1. (0001)-oriented hexagonal close-packed Ba surface, film 10.7 angstroms in thickness: MS-PBEl work function φ 2.20 eV; vs measured: Ba (Im-3m): work function 2.48 eV (polycrystal, photoelectric)
2. (100)-oriented Ta2MoSi2 surface in P4/mbm, tetragonal, film 13.1 angstroms in thickness: r2SCAN work function φ 4.54 eV